Simulation summary

crystal; case; theory; remark; molecular adsorption energy (negative if bound) [eV]
bare (111) face of copper; "tricarbonyl(2,3-dimethylbutadiene)ruthenium adsorbed on a full inhibitor layer of pyridine (bound by pyridine → C5H4N* + ½ H2; 4.7 per nm²), less one molecule per cell,, 1.48 nm² surface unit cell"; r2SCAN+rVV10; not checked against measurements; -0.92
clean TiN (100) facet; "(2,4-dimethylpentadienyl)(ethylcyclopentadienyl)ruthenium adsorbed on a full inhibitor layer of ethanol (bound by EtOH → C2H5O* + ½ H2; 6.7 per nm²), 1.78 nm² surface unit cell"; rev-vdW-DF2//r2SCAN+rVV10; not checked against measurements; -0.48
β-Si3N4(0001) with 6.0 OH/nm² and 6.0 NH/nm²; MoO2Br2 adsorbed, 1.50 nm² surface unit cell; ωB97M-V//r2SCAN+rVV10; "not checked against measurements; the slab has a lower form"; -0.78
amorphous HfO2 with 6.7 OH per 100 Å² of surface; "HfCl4 adsorbed on a full inhibitor layer of benzenethiol (bound by PhSH + OH* → C6H5S* + H2O; 4.2 per nm²), less one molecule per cell,, 1.19 nm² surface unit cell"; optB88-vdW//r2SCAN+rVV10; "not checked against measurements; one patch of a glass that a learned potential made"; -1.27
amorphous Al2O3 with 7.2 OH per 100 Å² of surface; "tricarbonyl(trimethylenemethane)ruthenium adsorbed on a full inhibitor layer of bis(dimethylamino)dimethylsilane (bound by SiMe2(NMe2)2 + H* → SiC4H12N* + C2H7N; 1.8 per nm²), 1.11 nm² surface unit cell"; r2SCAN+rVV10; "not checked against measurements; one patch of a glass that a learned potential made; the slab has a lower form"; -0.55
bare (110) face of molybdenum; aniline adsorbed, 1.12 nm² surface unit cell; optB88-vdW//r2SCAN+rVV10; not checked against measurements; -2.94
amorphous SiO2 with 4.1 OH per 100 Å² of surface; "tris(dimethylamino)silane adsorbed on a full inhibitor layer of (dimethylamino)trimethylsilane (bound by SiMe3(NMe2) + H* → SiC3H9* + C2H7N; 2.8 per nm²), 1.45 nm² surface unit cell"; optB88-vdW//r2SCAN+rVV10; "not checked against measurements; one patch of a glass that a learned potential made; the slab has a lower form"; -0.85
AlN(0001), with NH2 on three in four of the top Al atoms and NH3 on the rest; butanethiol adsorbed, 1.00 nm² cell; r2SCAN+rVV10; "not checked against measurements; the polar slab has an unscreened field"; -0.55
bare Ru(0001); "isopropoxodimethylaluminium adsorbed on a full inhibitor layer of acetic acid (bound by AcOH → C2H3O2* + ½ H2; 7.6 per nm²), less one molecule per cell,, 1.57 nm² cell"; optB88-vdW//r2SCAN+rVV10; "not checked against measurements; the inhibitors move aside, over an unknown barrier"; -0.94
amorphous TiO2 with 4.1 OH per 100 Å² of surface; "tricarbonyl(trimethylenemethane)ruthenium adsorbed on a full inhibitor layer of ethanol (bound by EtOH + OH* → C2H5O* + H2O; 4.1 per nm²), less one molecule per cell,, 1.46 nm² surface unit cell"; HSE06-D3(BJ)//r2SCAN+rVV10; "not checked against measurements; one patch of a glass that a learned potential made"; -0.75
clean p(2×2)-reconstructed Si(100) surface with asymmetric dimers; (tert-butyl)phosphine adsorbed, 1.18 nm² surface unit cell; rev-vdW-DF2//r2SCAN+rVV10; this method missed its lab check on desorption; -1.61
bare (110) face of tungsten; "tetrakis(dimethylamido)hafnium adsorbed on a full inhibitor layer of butanethiol (bound by BuSH → C4H9* + S* + ½ H2; 2.7 per nm²), less one molecule per cell,, 1.48 nm² surface unit cell"; r2SCAN+rVV10; "not checked against measurements; the inhibitors move aside, over an unknown barrier"; -1.16
bare (111) face of platinum; "MoO2Cl2 adsorbed on a full inhibitor layer of 3-hexyne (bound by hexyne → C6H9* + ½ H2; 3.0 per nm²), 1.67 nm² surface unit cell"; optB88-vdW//r2SCAN+rVV10; not checked against measurements; -0.83
amorphous Ta2O5 with 4.7 OH per 100 Å² of surface; acetic acid adsorbed, 1.27 nm² surface unit cell; HSE06-D3(BJ)//r2SCAN+rVV10; "not checked against measurements; one patch of a glass that a learned potential made; the slab has a lower form"; -1.51
clean p(2×2)-reconstructed Ge(100) surface with asymmetric dimers; GeH4 adsorbed, 1.28 nm² surface unit cell; rev-vdW-DF2//r2SCAN+rVV10; this method missed its lab check on desorption; -0.29
bare TiSi2 (C54) (001); dicarbonyl(cyclopentadienyl)(ethyl)ruthenium adsorbed, 1.57 nm² surface unit cell; optB88-vdW//r2SCAN+rVV10; "not checked against measurements; includes a rearrangement of the surface; the adsorbed molecule has a nearly broken bond; the slab has a lower form"; -2.45
hydroxylated m-ZrO2(-111) with 4.5 bridging OH/nm²; "MoO2Cl2 adsorbed on a full inhibitor layer of acetylacetone (enol) (bound by Hacac + OH* → C5H7O2* + H2O; 3.0 per nm²), less one molecule per cell,, 1.33 nm² surface unit cell"; HSE06-D3(BJ)//r2SCAN+rVV10; "not checked against measurements; the reference layer relaxed to a lower form"; -1.67
W native oxide, modeled as a-WO3 with 4.1 OH/nm²; "tetrakis(dimethylamido)hafnium adsorbed on a full inhibitor layer of (dimethylamino)trimethylsilane (bound by SiMe3(NMe2) + H* → SiC3H9* + C2H7N; 2.7 per nm²), 1.46 nm² surface unit cell"; optB88-vdW//r2SCAN+rVV10; "not checked against measurements; one patch of a glass that a learned potential made"; -0.92
Si0.5Ge0.5(100)(2×1) at 1 ML Cl coverage (one Cl on each dimer atom); B2H6 adsorbed, 1.22 nm² surface unit cell; r2SCAN+rVV10; "not checked against measurements; one random arrangement of the alloy"; -0.19